Crystal  System  Functional  Remark  Stable charge state q for all Fermi levels in the gap of the MoS2 monolayer [e]
interstitial H atom close to the interface of amorphous HfO2 with single-layer MoS2  ML MoS2, d = 0.4 Å from interface 2, coordinated by 1 O for q = +1 and by 1 Hf for q = -1  TASK  one site in one model; shallow levels aren't counted  1